When PbZnF$_{6}$ (R-3, no. 148) is calculated with r2SCAN, the softest optical mode frequency at q = 0 (negative if unstable) is -150.6 cm-1, the mean clamped-ion dielectric constant is 3.377 and the direction-averaged n(0) is 1.838.
We ran r2SCAN on Mg2MoO5 (Cmcm) and found that its softest optical mode frequency at q = 0 (negative if unstable) is -155.0 cm-1, its mean clamped-ion dielectric constant is 4.354 and its direction-averaged n(0) is 2.087.